First-principles data

CrWSi4 (F222) by RPA@r²SCAN (remark: doubtful: the cell and its end members may not have kept one structure) => energy of mixing from CrSi2 and WSi2 in the Fddd structure 15.75 meV/atom